Computed values

Compound	Case	Functional	Remark	Result
clean W(110)	C atom (in CH3S; bonded to 3 H and S) of reacted MeSH (split into CH3S (on W) and H (on W)), areal coverage of 0.88 per square nanometer	PBEsol ΔSCF on r²SCAN+rVV10 geometries	not checked against measurements; other products may be lower	core-level C 1s binding-energy shift (relative to C bonded to 3 H and S in gaseous MeSH, after adding the adsorbate-free surface's work function) -1.84 eV
SiO2 on the polar faces of 4H-SiC	C atom (bonded to 1 H at 1.08 Å and 3 Si at 1.86 to 1.88 Å; bonded to the added H; 3.9 Å into the 4H-SiC from the interface at the Si face (0001) of 4H-SiC) (the higher in binding energy of 2 such) at a Si vacancy with added 4 H (charge 0; 3.2 Å into the 4H-SiC from the interface at the Si face (0001) of 4H-SiC) in a stack	PBEsol ΔSCF on HSE06 geometries	atoms' shifts narrowly missed their lab check; one small model of the interface	C 1s CLS vs. the same atom with the defect absent 0.03 eV; C 1s chemical shift due to initial-state effects, relative to the same atom in the defect-free system -0.22 eV; contribution of final-state screening to the carbon 1s XPS shift compared with the same atom without the defect 0.25 eV
clean Ru(0001)	C atom (bonded to H and 2 N, and to Ru of the surface) of intact adsorbed imidazole, areal coverage of 0.99 per square nanometer	r²SCAN ΔSCF on r²SCAN+rVV10 geometries	not checked against measurements	core-level C 1s binding-energy shift (relative to C bonded to H and 2 N in gaseous imidazole, after adding the adsorbate-free surface's work function) -1.03 eV; initial-state part of the C 1s shift (relative to C bonded to H and 2 N in gaseous imidazole, after adding the adsorbate-free surface's work function) 2.32 eV; final-state (screening) part of the C 1s shift (relative to C bonded to H and 2 N in gaseous imidazole, after adding the adsorbate-free surface's work function) -3.35 eV
α-cristobalite SiO2(101) with 4.9 single silanols per nm²	C atom (in C5H13OSi; bonded to 3 H and Si; one of 2 alike) of the adsorbed product of the step O-SiMe2(NMe2)* + iPrOH → O-SiMe2(OiPr)* + HNMe2 (earlier: SiMe2(NMe2)2 binds at O-H and loses NMe2 as HNMe2), coverage 0.61 per nm²	r²SCAN ΔSCF on r²SCAN+rVV10 geometries	not checked against measurements; the product may have lower forms	ΔBE(C 1s) relative to C bonded to 3 H and 1 Si in Me2Si(NMe2)2(g) 0.54 eV; C 1s core-electron binding-energy shift excluding final-state effects, relative to C coordinated by 3 H and Si in gas-phase SiMe₂(NMe₂)₂ 0.97 eV; final-state effect on the carbon 1s binding energy shift measured from C with 3 H and one Si as bonded neighbours in Me2Si(NMe2)2 vapour -0.43 eV
Ir(111)-(2×2) with 0.25 ML of O in fcc sites	C atom (in C6H5CoO; bonded to O and Co, and to 3 Ir of the surface) of reacted CoCp(CO)2 (split into C6H5CoO (on Ir) and CO (on Ir)), areal coverage of 0.98 per square nanometer	PBEsol ΔSCF on r²SCAN+rVV10 geometries	not checked against measurements; other products may be lower	C 1s BE shift with respect to C bonded to O and Co in CoCp(CO)2 vapor, with the adsorbate-free surface's WF added -1.34 eV
bare amorphous InGaZnO4	C atom (bonded to 3 H and Pt; one of 3 alike) of intact adsorbed Pt(MeCp)Me3, coverage 0.86 per nm²	PBEsol ΔSCF on r²SCAN+rVV10 geometries	not checked against measurements; one small patch, and a learned potential made the glass	core-level C 1s binding-energy shift (relative to C bonded to 3 H and Pt in gaseous Pt(MeCp)Me3) 0.61 eV
bare Co(0001)	C atom (in C2H5S; bonded to 2 H, C and S) of reacted EtSH (split into C2H5S (on Co) and H (on Co)), coverage 1.19 per nm²	PBEsol ΔSCF on r²SCAN+rVV10 geometries	not checked against measurements; other products may be lower	core-level C 1s binding-energy shift (relative to C bonded to 2 H, C and S in gaseous EtSH, after adding the adsorbate-free surface's work function) -1.62 eV
clean Mo(110)	C atom (bonded to 2 H and C, and to 2 Mo of the surface) of intact adsorbed C2H4, areal coverage of 0.89 per square nanometer	RPBE ΔSCF on r²SCAN+rVV10 geometries	not checked against measurements; at best metastable, as a reacted form is lower	C 1s binding energy shift with respect to C bound to 2 H and another C in gaseous C2H4 (adsorbate-free surface's work function added) -2.35 eV
clean (0001) face of Al2O3 in the alpha phase	C atom (bonded to 3 H and Si; one of 6 alike) of intact adsorbed SiMe3(NHSiMe3), areal coverage of 0.73 per square nanometer	r²SCAN ΔSCF on r²SCAN+rVV10 geometries	not checked against measurements	core-level C 1s binding-energy shift (relative to C bonded to 3 H and Si in gaseous SiMe3(NHSiMe3)) -0.39 eV; initial-state part of the C 1s shift (relative to C bonded to 3 H and Si in gaseous SiMe3(NHSiMe3)) 0.59 eV; final-state (screening) part of the C 1s shift (relative to C bonded to 3 H and Si in gaseous SiMe3(NHSiMe3)) -0.98 eV
bare AlN(10-10)	C atom (bonded to 3 H and Si; one of 3 alike) of intact adsorbed SiMe3(NMe2), coverage 1.08 per nm²	HSE06 ΔSCF on r²SCAN+rVV10 geometries	not checked against measurements; at best metastable, as a reacted form is lower	ΔEB(C 1s) relative to C bound to one Si and 3 H in gaseous (CH3)3SiN(CH3)2 -0.54 eV
diamond cubic Si	As_Si–C_i, charge -1, atom: C with 2 Si at 1.81 to 1.82 Å and 1 As at 1.88 Å, part of the defect	PBEsol ΔSCF on r²SCAN geometries	such values missed their lab check; one k-point can split like atoms by about 0.3 eV	C 1s XPS chemical shift vs. C on the Si site (q = 0) -2.32 eV
hydroxylated m-HfO2(-111) slab with 2.3 singly coordinated and 2.3 bridge-bonded OH groups per nm² of surface	C atom (bonded to 2 H, N and C) of intact adsorbed (3-aminopropyl)triethoxysilane, areal coverage of 0.76 per square nanometer	HSE06 ΔSCF on r²SCAN+rVV10 geometries	not checked against measurements; partly dissociated, with a bond stretched by over 18%; a bond of the surface opens	core-level C 1s binding-energy shift (relative to C bonded to 2 H, N and C in gaseous APTES) 0.13 eV
clean C54 TiSi2(001) surface	C atom (bonded to H, 2 C and Mg; one of 6 alike) of intact adsorbed MgCp2, areal coverage of 0.64 per square nanometer	RPBE ΔSCF on r²SCAN+rVV10 geometries	not checked against measurements; the thin slab distorts; the surface is metastable, as it has a lower form; partly dissociated, with a bond stretched by over 18%; a charge-transfer final state, so the main line may lie higher	core-level C 1s binding-energy shift (relative to C bonded to H, 2 C and Mg in gaseous MgCp2, after adding the adsorbate-free surface's work function) -1.56 eV
bare GaN(10-10)	C atom (bonded to 3 H and C) of intact adsorbed acetic acid, coverage 1.01 per nm²	PBEsol ΔSCF on r²SCAN+rVV10 geometries	not checked against measurements; at best metastable, as a reacted form is lower	C 1s binding energy shift relative to C bonded to 3 H and C in gas-phase AcOH -2.62 eV
bare Pnma-NiSi(010) (shortest cell edge along b)	C atom (bonded to 3 H and C; 3.6 Å above the adsorbate-free surface's top heavy atom) of intact adsorbed AlEt3, areal coverage of 0.89 per square nanometer	RPBE ΔSCF on r²SCAN+rVV10 geometries	not checked against measurements; the thin slab distorts; the surface is metastable, as it has a lower form; at best metastable, as a reacted form is lower	core-level C 1s binding-energy shift (relative to C bonded to 3 H and C in gaseous AlEt3, after adding the adsorbate-free surface's work function) -1.52 eV
clean m-ZrO2(-111)	C atom (bonded to O and 2 C, and to O of the surface) of intact adsorbed acetylacetone (enol), areal coverage of 0.75 per square nanometer	PBEsol ΔSCF on r²SCAN+rVV10 geometries	not checked against measurements; at best metastable, as a reacted form is lower	C 1s core-electron binding energy shift (ΔCEBE) relative to C attached to O and 2 C in gas-phase 2,4-pentanedione, with bond lengths to heavy atoms of 1.31, 1.38 and 1.49 Å 0.09 eV